First-principles data

Task: estimate the r2SCAN on r2SCAN+rVV10 geometries result for a W atom (bonded to 5 Cl, and to O of the surface) of intact adsorbed WCl5 on Ru(0001) with one hcp-bound O atom per four top-layer Ru atoms (2×2 periodicity) (coverage 0.99 per nm²).
Answer: Bader charge of W (ground state) 2.03 e, Bader charge of W (with the core hole, counting its charge) 1.66 e, local spin moment of W (ground state) 0.88 μB, local spin moment of W (with the core hole) 1.43 μB and adsorbate's gain of Bader electrons with the core hole (which overstates the charge transfer) 1.14

Task: estimate the r2SCAN on r2SCAN+rVV10 geometries result for a surface W atom (bonded to 10 W, and to Zn of the adsorbate; level with the adsorbate-free surface's top heavy atom; one of 4 alike) beside the adsorbed product of the step ZnEt* → Zn* + Et* (earlier: ZnEt2 dissociates at its bond to Et) on clean W(110) (coverage 0.88 per nm²) (remark: the product may have lower forms).
Answer: Bader charge of W (ground state) -0.08 e, Bader charge of W (with the core hole, counting its charge) -0.69 e and range of the initial-state W 4f7/2 shifts over the like atoms (highest less lowest) 0.25 eV

Q: What does r2SCAN on r2SCAN+rVV10 geometries give for a W atom (bonded to 5 Cl, and to 2 Mo of the surface) of intact adsorbed WCl5 on clean Mo(110) (coverage 0.89 per nm²) (remark: at best metastable, as a reacted form is lower)?
A: The Bader charge of W (ground state) is 1.26 e, the Bader charge of W (with the core hole, counting its charge) is 0.84 e and the adsorbate's gain of Bader electrons with the core hole (which overstates the charge transfer) is 1.23.

Q: What does r2SCAN on r2SCAN+rVV10 geometries give for a W atom (in Cl4W; bonded to 4 Cl, and to 4 Ta of the surface) of the adsorbed product of the step WCl5 → WCl4* + Cl* on bare Ta(110) (coverage 0.81 per nm²) (remark: the product may have lower forms)?
A: The Bader charge of W (ground state) is 0.40 e, the Bader charge of W (with the core hole, counting its charge) is 0.11 e and the adsorbate's gain of Bader electrons with the core hole (which overstates the charge transfer) is 1.15.

Q: What does r2SCAN on r2SCAN+rVV10 geometries give for a W atom (in Cl4W; bonded to 4 Cl, and to 4 Al of the surface) of the adsorbed product of the step WCl5 → WCl4* + Cl* on clean Al(111) (coverage 0.91 per nm²) (remark: the product may have lower forms)?
A: The Bader charge of W (ground state) is -0.07 e, the Bader charge of W (with the core hole, counting its charge) is -0.27 e, the local spin moment of W (ground state) is 0.97 μB, the local spin moment of W (with the core hole) is 0.88 μB and the adsorbate's gain of Bader electrons with the core hole (which overstates the charge transfer) is 1.03.

Q: What does r2SCAN give for tungsten interstitial in amorphous HfO₂ (charge +6, mean over cells' lowest sites) (remark: a learned potential made the glass)?
A: The Bader charge of W is 3.11 e and the net spin moment is 0.0 μB.